Simulation summary

1. La3Ga5O12 in Ia-3d, fluorine substituting for oxygen: the study of a defect (r²SCAN, against HSE06's band edges, with one trapped carrier's self-interaction removed) defect formation energy E_f (E_F at midgap, most favorable chemical potentials) -0.14 eV, mid-gap defect formation energy minimised over sites and allowed chemical potentials -0.14 eV